| crystal | case | functional | remark | result |
|---|---|---|---|---|
| clean GaN(10-10) | reaction Ga(CH3)3(g) → Ga(CH3)2* + CH3* (dissociative adsorption; Ga(CH3)2 goes to the N atom and CH3 to the Sc atom) at two bonded surface atoms (bare Sc and bare N), 1.32 nm² cell | r2SCAN+rVV10 | - | zero-point vibrational energy (ZPVE) correction to the adsorption energy of the reactant before it reacts 0.05 eV |
| SnO2(110) (rutile, P4_2/mnm, clean surface) | etch step ClF3(g) → ClF2 (on 1 O) + F (on 1 Sn) (ClF3 breaking its Cl-F bond), computational cell spanning 1.29 nm² in the surface plane | r2SCAN+rVV10 | sensitive to the slab's thickness | zero-point vibrational energy (ZPVE) correction to the pre-reaction adsorption energy 0.03 eV; zero-point energy correction to the reaction energy relative to the separated reactants 0.03 eV |
| 2×1 dimer-reconstructed diamond(100) surface, one H per dimer atom | etch step (*C)2(*CH)CH + OH(g) → (*C)2(*CH)C• + H2O(g) (OH• taking H), simulation cell with a 1.01 nm² cross-section parallel to the surface | r2SCAN+rVV10 | - | ΔZPE_ads (before reaction) 0.03 eV; difference in zero-point vibrational energy between the separated products and the separated reactants 0.01 eV |
| pristine (10-10) facet of hexagonal wurtzite ZnO | etch step SOCl2(g) → Cl (on 2 Zn) + SOCl (on 1 O and 1 Zn), with the surface's Zn-O formed, and Zn-O parted (SOCl2 breaking its S-Cl bond), computational cell spanning 1.34 nm² in the surface plane | r2SCAN+rVV10 | - | zero-point vibrational energy (ZPVE) correction to the pre-reaction adsorption energy 0.02 eV |